DFT results

With r2SCAN, we obtain for Ge substituting for Si in LaAu6Si2 [P4/mmm] (1 in 8) a density of states within about 0.4 eV of the Fermi level of 0.343 states/eV per atom.

With r2SCAN, we obtain for tetragonal Sr2Mg5In3 [P-4m2, tetragonal] a density of states within about 0.4 eV of the Fermi level of 0.444 states/eV per atom.

Calculations on tetragonal Nb4W5Mo [P4/mmm, tetragonal] with PBEsol yield a density of states within about 0.4 eV of the Fermi level of 0.560 states/eV per atom.

Calculations on substitutional hafnium on the titanium site (10-fold site) in monoclinic Ti3Bi [C2/c, monoclinic] (1 in 24) with HSE06 yield a density of states within about 0.4 eV of the Fermi level of 0.680 states/eV per atom.

With r2SCAN, we obtain for substitutional yttrium on the tantalum site (site 1 of 2) in trigonal Ta2WMoS8 [P3m1, trigonal] (1 in 6) a density of states within about 0.4 eV of the Fermi level of 0.276 states/eV per atom.

Calculations on substitutional cobalt on the palladium site (site 4 of 4) in tetragonal Fe2Pd9Bi [P4/mmm, tetragonal] (1 in 18) with r²SCAN+rVV10 yield a density of states within about 0.4 eV of the Fermi level of 0.612 states/eV per atom, a spin polarisation near the Fermi level of -42.37 %, a net spin moment of the cell of 20.18 μB and a largest spin moment on one atom of 3.644 μB.

With HSE06, we obtain for substitutional zirconium on the hafnium site (site 3 of 3) in tetragonal Hf5In [P4/mmm, tetragonal] (1 in 20) a density of states within about 0.4 eV of the Fermi level of 0.761 states/eV per atom.

With BEEF-vdW, we obtain for monoclinic Sc5TiAs6 [C2/m, monoclinic] a density of states within about 0.4 eV of the Fermi level of 0.330 states/eV per atom.

Calculations on YPt2Ge [Pnma] with HSE06 yield a density of states within about 0.4 eV of the Fermi level of 0.280 states/eV per atom.

With r²SCAN-L, we obtain for rhombohedral Mg2Sc2Pt3 [R-3m, rhombohedral] a density of states within about 0.4 eV of the Fermi level of 0.482 states/eV per atom.

Calculations on substitutional bismuth on the vanadium site in A15 V3Pt (1 in 24) with r²SCAN+SOC yield a density of states within about 0.4 eV of the Fermi level of 1.057 states/eV per atom.

Calculations on monoclinic Sc6Sb5Te [C2/m, monoclinic] with vdW-DF3-opt1 yield a density of states within about 0.4 eV of the Fermi level of 0.304 states/eV per atom.

With LDA, we obtain for α-molybdenum digermanide a density of states within about 0.4 eV of the Fermi level of 0.164 states/eV per atom.

Calculations on orthorhombic Au8Ag3In2 [Cmmm, orthorhombic] with LDA yield a density of states within about 0.4 eV of the Fermi level of 0.309 states/eV per atom.

With PBEsol, we obtain for Zn substituting for Pd in UPd2Si2 [Fmmm] (1 in 12) a density of states within about 0.4 eV of the Fermi level of 1.432 states/eV per atom, a net spin moment of the cell of 0.000 μB and a largest spin moment on one atom of 1.907 μB.

With r2SCAN, we obtain for Sr2ZrTaO6 [Fm-3m] a density of states within about 0.4 eV of the Fermi level of 0.189 states/eV per atom, a shear modulus (Hill average) of 86.18 GPa, a Young's modulus (Hill average) of 223.2 GPa, an elastic constant C11 of 369.9 GPa, an elastic constant C12 of 86.69 GPa and an elastic constant C44 of 61.08 GPa.

With PBEsol, we obtain for substitutional rubidium on the cesium site in trigonal Cs2MoF6 [P-3m1, trigonal] (1 in 6) a density of states within about 0.4 eV of the Fermi level of 0.464 states/eV per atom, a spin polarisation near the Fermi level of 100 %, a net spin moment of the cell of 6 μB and a largest spin moment on one atom of 1.225 μB.

With optB88-vdW, we obtain for tetragonal Hf3P [I-4, tetragonal] a density of states within about 0.4 eV of the Fermi level of 0.713 states/eV per atom.

With PBEsol, we obtain for substitutional antimony on the silicon site (next to 8 Mo and 2 Si) in tetragonal pentamolybdenum trisilicide (1 in 18) a density of states within about 0.4 eV of the Fermi level of 0.664 states/eV per atom.

With PBEsol, we obtain for cubic LaYIrZn [F-43m, cubic] a density of states within about 0.4 eV of the Fermi level of 0.593 states/eV per atom.

With HSE06, we obtain for substitutional gallium on the indium site in hexagonal Sc3Ru2In3 [P-62m, hexagonal] (1 in 9) a density of states within about 0.4 eV of the Fermi level of 0.498 states/eV per atom.

Calculations on orthorhombic Hf2Ni3 [Cmce, orthorhombic] with PBEsol yield a density of states within about 0.4 eV of the Fermi level of 0.915 states/eV per atom.

Calculations on a neutral Ga vacancy in ZrFeCoGa [F-43m] (32-atom cell) with PBEsol yield a density of states within about 0.4 eV of the Fermi level of 0.983 states/eV per atom.

With r2SCAN, we obtain for monoclinic Ag4Cu5 [C2/m, monoclinic] a density of states within about 0.4 eV of the Fermi level of 0.276 states/eV per atom.

With PBEsol, we obtain for substitutional lanthanum on the strontium site (site 3 of 3) in tetragonal Sr5Au4Ge [P4/mmm, tetragonal] (1 in 20) a density of states within about 0.4 eV of the Fermi level of 0.561 states/eV per atom.

Calculations on HfNbC [Cm] with r2SCAN yield a density of states within about 0.4 eV of the Fermi level of 0.626 states/eV per atom and a highest zone-centre vibration of the computed cell of 635.8 cm⁻¹.

Calculations on hexagonal Ti2PtPdIn2 [P-6m2, hexagonal] with HSE06 yield a density of states within about 0.4 eV of the Fermi level of 0.491 states/eV per atom.

With LDA, we obtain for a neutral antimony-on-silicon antisite defect in triclinic Y6Si2SbTe3 [P-1, triclinic] (36-atom cell) a density of states within about 0.4 eV of the Fermi level of 0.285 states/eV per atom.

Calculations on triclinic Ge3SiC2 [P1, triclinic] with r2SCAN yield a density of states within about 0.4 eV of the Fermi level of 0.066 states/eV per atom.

With PBEsol, we obtain for Na substituting for Ca in C15 CaPd2 [Fd-3m] (25% Na) a density of states within about 0.4 eV of the Fermi level of 0.476 states/eV per atom.

With LDA, we obtain for C substituting for N (next to 4 Ga) in Ga3AlN2P2 [R3m] (12.5% C) a density of states within about 0.4 eV of the Fermi level of 0.106 states/eV per atom.

With r2SCAN, we obtain for Sr2PtNSb [P4/mmm] a density of states within about 0.4 eV of the Fermi level of 0.266 states/eV per atom.